Computed values

crystal; symmetry; functional; min. optical phonon freq. at Γ (imag. as negative) [cm^-1]
cubic antiperovskite Sr3SiO; Pm-3m; vdW-DF-C09; 73.27